Calculations on a single Mn adatom on the Ru(0001) surface with r²SCAN+rVV10 yield an adatom–Ru bond length (shortest) at the most stable site of 2.54 Å, a height h at the preferred adsorption site, above the top atom of the clean surface of 1.97 Å, a net atomic charge from Bader analysis at the most stable site of 0.59 e, a size of the adatom's Hirshfeld spin moment at its lowest-energy binding site of 4.42 μ_B and a hcp-hollow energy minus fcc-hollow energy of -0.129 eV.